Calculated properties

BI3 adsorbed on Mo(111) by detailed balance with unit sticking on rev-vdW-DF2 (remark: this method missed its lab check on binding energies) → log10 of the desorption rate constant in s⁻¹ (200 °C) -9.8, log10 of the desorption rate constant in s⁻¹ (300 °C) -5.4, log10 of the desorption rate constant in s⁻¹ (400 °C) -2.4